Q: What does r2SCAN give for cubic Gd2O3?
A: The G is 59 GPa and the Young's modulus (Y) is 155 GPa.
Experiment gives it a shear modulus of 55 GPa (cubic, 293 K) and a Young's modulus of 124 GPa (cubic).

Q: What does HSE06 give for LiO8V3 in P2_1/m, monoclinic?
A: The calculated band gap is 2.99 eV.

Q: What does HSE06 give for ordered HgSe0.25S0.75 in P3_221, trigonal?
A: The calculated band gap is 2.00 eV.

Task: estimate the r2SCAN+rVV10 result for AlCdSbSe in Pmn2_1, orthorhombic (temperature: 300).
Answer: κ_L along c at 300 K (r2SCAN-BTE) 6.06 W/m-K